First-principles data

Sc3AuGa2AlGe2 in Amm2 / r2SCAN / density: 6.619 g/cm³ / mean NN distance: 2.648 angstrom / length of lattice vector a: 4.080 angstrom / cell parameter along the b axis: 12.09 angstrom / lattice parameter c: 6.546 angstrom / average Au-site bond length (9 nearest neighbors): 2.705 angstrom
NbAuZn in Cmcm / PBEsol / density: 11.87 g/cm³ / mean NN distance: 2.671 angstrom / length of lattice vector a: 4.186 angstrom / lattice parameter c: 5.434 angstrom / average Au-site bond length (9 nearest neighbors): 2.714 angstrom
triclinic SnAg₂GeAs₂ in P1 / PBEsol / density: 6.862 g/cm³ / mean NN distance: 2.511 angstrom / length of lattice vector a: 4.789 angstrom / cell parameter along the b axis: 4.881 angstrom / lattice parameter c: 6.584 angstrom / average Ag-site bond length (4 nearest neighbors): 2.577 angstrom
MoPt6Zn in P4/mmm / r2SCAN / density: 18.43 g/cm³ / mean NN distance: 2.751 angstrom / length of lattice vector a: 3.922 angstrom / lattice parameter c: 7.804 angstrom / average Pt-site bond length (12 nearest neighbors): 2.769 angstrom
rhombohedral NiCd in R3̄m / r2SCAN / density: 9.367 g/cm³ / mean NN distance: 2.638 angstrom / length of lattice vector a: 4.989 angstrom / lattice parameter c: 12.67 angstrom / mean distance between the Cd site and its first-shell neighbors: 2.927 angstrom
orthorhombic Mg₂RaS₂O in Immm / r2SCAN / density: 4.684 g/cm³ / mean NN distance: 2.349 angstrom / length of lattice vector a: 4.331 angstrom / cell parameter along the b axis: 5.090 angstrom / lattice parameter c: 11.41 angstrom / average O-site bond length (2 nearest neighbors): 1.910 angstrom
tetragonal Ga₃Y₆Zn₂Si in I4mm / r2SCAN / density: 5.562 g/cm³ / mean NN distance: 3.057 angstrom / length of lattice vector a: 5.011 angstrom / lattice parameter c: 21.44 angstrom / average Zn-site bond length (14 nearest neighbors): 3.266 angstrom
monoclinic VTaW₂C₂ in Cm / PBEsol / density: 14.05 g/cm³ / mean NN distance: 2.074 angstrom / length of lattice vector a: 9.776 angstrom / cell parameter along the b axis: 2.978 angstrom / lattice parameter c: 5.146 angstrom / β (conventional cell): 100.4 deg
triclinic Au₂BaSiO₃Se in P1 / r2SCAN / density: 7.188 g/cm³ / mean NN distance: 1.966 angstrom / length of lattice vector a: 5.447 angstrom / cell parameter along the b axis: 5.702 angstrom / lattice parameter c: 5.707 angstrom / average O-site bond length (2 nearest neighbors): 1.866 angstrom
trigonal copper(II) oxide (CuO) in P3m1 / r2SCAN (remark: doubtful: a missing or small moment may come from starting with too little spin, or none) / density: 5.949 g/cm³ / mean NN distance: 1.912 angstrom / length of lattice vector a: 3.111 angstrom / average Cu-site bond length (4 nearest neighbors): 1.934 angstrom [expt.: CuO (C2/c): density 6.45 g/cm³ (298 K)]
tetragonal Cs₂NaKSe₂ in P4mm / HSE06 / density: 3.261 g/cm³ / mean NN distance: 3.111 angstrom / length of lattice vector a: 5.335 angstrom / lattice parameter c: 8.691 angstrom / average Cs-site bond length (4 nearest neighbors): 3.515 angstrom
orthorhombic Pb₄SnS₂Se₃ in Imm2 / r2SCAN / density: 7.418 g/cm³ / mean NN distance: 2.988 angstrom / length of lattice vector a: 4.282 angstrom / cell parameter along the b axis: 6.081 angstrom / lattice parameter c: 21.47 angstrom / average bond length from Pb to its 6 closest atoms: 3.047 angstrom
Ba2MgS2Br2 in I4/mmm / r2SCAN / density: 4.225 g/cm³ / mean NN distance: 2.829 angstrom / length of lattice vector a: 4.961 angstrom / lattice parameter c: 16.70 angstrom / mean distance between the Br site and its first-shell neighbors: 3.000 angstrom
orthorhombic Al₅TaTi₂ in Pmmm / r2SCAN / density: 5.372 g/cm³ / mean NN distance: 2.752 angstrom / length of lattice vector a: 3.867 angstrom / cell parameter along the b axis: 4.046 angstrom / lattice parameter c: 8.131 angstrom / average Ta-site bond length (12 nearest neighbors): 2.843 angstrom
tetragonal AlHg₂CuS₄ in I4̄2m / r2SCAN / density: 5.878 g/cm³ / mean NN distance: 2.354 angstrom / length of lattice vector a: 5.537 angstrom / lattice parameter c: 11.43 angstrom / average S-site bond length (4 nearest neighbors): 2.430 angstrom
Ag2ZnGeSe3S in Cm / r2SCAN / density: 5.407 g/cm³ / mean NN distance: 2.382 angstrom / length of lattice vector a: 7.787 angstrom / cell parameter along the b axis: 7.899 angstrom / lattice parameter c: 7.325 angstrom / β (conventional cell): 121.9 deg
tetragonal InAu₃Ba in I4mm / r2SCAN / density: 10.90 g/cm³ / mean NN distance: 2.879 angstrom / length of lattice vector a: 5.061 angstrom / lattice parameter c: 10.03 angstrom / mean distance between the Au site and its first-shell neighbors: 2.790 angstrom
zinc-blende indium(III) nitride, -1% strain applied along the [110] axis / r2SCAN / density: 6.853 g/cm³ / mean NN distance: 2.163 angstrom / minimum first-shell distance around N: 2.163 angstrom / longest N–X distance (X = first-shell neighbor): 2.166 angstrom / mean strain normal to the load axis: 0.321 % [expt.: unstrained InN (cubic, F-43m): density 6.97 g/cm³ (X-ray)]
monoclinic Y₂H₂O₂SeS in Pm / r2SCAN / density: 3.707 g/cm³ / mean NN distance: 1.632 angstrom / length of lattice vector a: 6.106 angstrom / cell parameter along the b axis: 3.861 angstrom / lattice parameter c: 6.556 angstrom / β (conventional cell): 110.6 deg
tetragonal Al₄Ta₂Sc in I4/mmm / r2SCAN / density: 6.923 g/cm³ / mean NN distance: 2.707 angstrom / length of lattice vector a: 6.748 angstrom / lattice parameter c: 5.423 angstrom / average Sc-site bond length (4 nearest neighbors): 2.892 angstrom
triclinic Sr₃BaN₄Cl₂ in P1 / r2SCAN / density: 4.198 g/cm³ / mean NN distance: 2.101 angstrom / length of lattice vector a: 4.159 angstrom / cell parameter along the b axis: 6.881 angstrom / lattice parameter c: 7.723 angstrom / average bond length from Sr to its 5 closest atoms: 2.640 angstrom
orthorhombic Pd₄SiGe in Imma / r2SCAN / density: 9.685 g/cm³ / mean NN distance: 2.390 angstrom / length of lattice vector a: 5.342 angstrom / cell parameter along the b axis: 5.352 angstrom / lattice parameter c: 12.63 angstrom / average bond length from Si to its 9 closest atoms: 2.588 angstrom
tetragonal AlGa₂In in P4/mmm / r2SCAN / density: 5.999 g/cm³ / mean NN distance: 3.006 angstrom / length of lattice vector a: 4.251 angstrom / lattice parameter c: 4.309 angstrom / average Al-site bond length (14 nearest neighbors): 3.195 angstrom
rhombohedral Zn₇S₃SeTe₃ in R3m / r2SCAN / density: 5.070 g/cm³ / mean NN distance: 2.433 angstrom / length of lattice vector a: 4.067 angstrom / lattice parameter c: 69.66 angstrom / average Zn-site bond length (4 nearest neighbors): 2.494 angstrom
hexagonal GaInTi₆ in P6̄m2 / r2SCAN / density: 5.725 g/cm³ / mean NN distance: 2.866 angstrom / length of lattice vector a: 5.797 angstrom / lattice parameter c: 4.701 angstrom / average Ga-site bond length (12 nearest neighbors): 2.882 angstrom
rhombohedral NaGeSb in R3m / r2SCAN / density: 4.336 g/cm³ / mean NN distance: 2.860 angstrom / length of lattice vector a: 4.058 angstrom / lattice parameter c: 17.51 angstrom / average Sb-site bond length (3 nearest neighbors): 2.707 angstrom
hexagonal Zn₃Rh₂PtZr₃ in P6̄2m / PBEsol / density: 9.679 g/cm³ / mean NN distance: 2.641 angstrom / length of lattice vector a: 7.095 angstrom / lattice parameter c: 3.427 angstrom / average Rh-site bond length (9 nearest neighbors): 2.714 angstrom
CdTa3B8 in P6/mmm / r2SCAN (remark: doubtful) / density: 10.19 g/cm³ / lattice parameter c: 14.82 angstrom / average Cd-site bond length (12 nearest neighbors): 3.026 angstrom
monoclinic Zn₃NaKO₄ in Cm / r2SCAN / density: 4.451 g/cm³ / mean NN distance: 2.047 angstrom / length of lattice vector a: 11.80 angstrom / cell parameter along the b axis: 3.365 angstrom / lattice parameter c: 8.338 angstrom / β (conventional cell): 133.4 deg
orthorhombic GaLuO₃ in Imma / HSE06 / density: 8.888 g/cm³ / mean NN distance: 2.011 angstrom / length of lattice vector a: 5.326 angstrom / cell parameter along the b axis: 7.762 angstrom / lattice parameter c: 5.290 angstrom / average Ga-site bond length (6 nearest neighbors): 1.979 angstrom [expt.: GaLuO3 (phase not stated): density 8.8 g/cm³]
tetragonal Cd₂SnSiBi₄ in I4̄2m / r2SCAN / density: 6.973 g/cm³ / mean NN distance: 2.790 angstrom / length of lattice vector a: 6.562 angstrom / lattice parameter c: 13.36 angstrom / average Bi-site bond length (4 nearest neighbors): 2.861 angstrom
Cd3Ga2 in P-3m1 / PBEsol / density: 7.271 g/cm³ / mean NN distance: 2.832 angstrom / length of lattice vector a: 4.508 angstrom / lattice parameter c: 6.184 angstrom / mean distance between the Cd site and its first-shell neighbors: 3.059 angstrom